DFT results

HSE06@PBE run on (0001)-oriented ilmenite-type NbLiO3 surface, 4.7 Å thick film finished: E_vac − E_CBM = 1.76 eV; vs measured: NbLiO3 (R3c): electron affinity 1.5 eV